Computed values

Within the Hubbard-I limit (on PBEsol, with multiplets scaled as the lanthanides' are), PtUGe in Imm2, no. 44 is found to have a f-ion oxidation state (Hubbard-I) of 4 and an energy cost of promoting an electron from the occupied bands into the f states within Hubbard-I of 0.4 eV. FeMgGe2 in Cmcm, no. 63 was studied in r2SCAN, where its D_calc equals 5.99 g/cc, its E_compound − E_competing phases equals 155 meV per atom, its cohesive energy (E_coh) equals 3.54 eV per atom and its electronic density of states at the Fermi level N(E_F) equals 0.32 per eV per atom. LiMn5O6 in P-1 was studied in r²SCAN+U, where its D_calc equals 5.05 g/cc, its E_compound − E_competing phases equals 14 meV per atom and its electronic density of states at the Fermi level N(E_F) equals 0.08 per eV per atom. Ba3La2Cu4O10 in I4mm was studied in PBEsol, where its cell volume per atom equals 14.5 A^3/atom. Ba4MnCrO10C2 in C2, no. 5 was studied in r²SCAN+U+rVV10 (remark: the magnetic order is undecided), where its maximum local moment m_max equals 4.16 μ_B, its volume magnetization μ_0M equals 0.04 T and its energy of the lowest non-ferromagnetic order relative to the ferromagnetic state equals -6 meV per magnetic atom. ThGe in Fm-3m, no. 225 was studied in r2SCAN, where its modulus of rigidity equals 48.1 GPa and its Young's modulus equals 123 GPa. Within r2SCAN, CaCeF6 in Fm-3m is found to have a magnetic moment of 0.00 μB per atom. Within r²SCAN+U, Fe3Li5O8 in Cmm2, no. 35 (remark: the magnetic order is undecided) is found to have a magnetic moment of 0.00 μB per atom.